DFT results

Calculations on Ga2Al2P3As (space group Amm2) ([010] axis strained uniaxially by +2.4%) with DFT (PBE) yield a lowest optical phonon at the zone centre (negative if imaginary) of 79.31 cm⁻¹, a mean electronic relative permittivity of 10.00 and a long-wavelength refractive index (mean over directions) of 3.163.
With PBE+D3(BJ), we obtain for potassium iodide (space group P63/mmc) (pressurized to 2 GPa) a lowest optical phonon at the zone centre (negative if imaginary) of 64.20 cm⁻¹.
Calculations on Zn5In (space group R32) with PET-OMAD-S (machine-learned potential) yield a lowest optical phonon at the zone centre (negative if imaginary) of 38.81 cm⁻¹.
With PET-OMAD-S+D3(BJ) (machine-learned potential), we obtain for Al2SeS (space group P-6m2) a lowest optical phonon at the zone centre (negative if imaginary) of -90.96 cm⁻¹.
With DFT-LDA, we obtain for brucite-type H2CdO2 (-2.4% (0001) biaxial strain, out-of-plane dimension fixed) a lowest optical phonon at the zone centre (negative if imaginary) of 199.7 cm⁻¹.
With DFT (PBEsol), we obtain for wurtzite indium(III) arsenide (space group P63mc) a lowest optical phonon at the zone centre (negative if imaginary) of 37.88 cm⁻¹.
Calculations on copper indium sulfide (space group P63/mmc) with SevenNet-l3i5 (machine-learned potential) yield a lowest optical phonon at the zone centre (negative if imaginary) of 14.75 cm⁻¹.
With MACE-MPA-0 (machine-learned potential), we obtain for Ba2SnZrO6 (space group P4/mmm) a lowest optical phonon at the zone centre (negative if imaginary) of 72.85 cm⁻¹.